Computed values

Q: What does r2SCAN ΔSCF on r2SCAN+rVV10 geometries give for a surface Mg atom (bonded to 5 O, and to N of the adsorbate; 1.1 Å below the adsorbate-free surface's top heavy atom; one of 3 alike) beside the adsorbed product of the step OH* + aniline → NHPh* + H2O on hydroxyl-covered MgO(111) bearing 13.1 bridge-bonded OH per nm² (adsorption density 1.09 nm⁻²) (remark: its calibration, in a metal, may not carry over; the product may have lower forms)?
A: The core-level Mg 2p3/2 binding energy (from the vacuum level of the adsorbate-free surface, calibrated to one measured line) is 51.64 eV.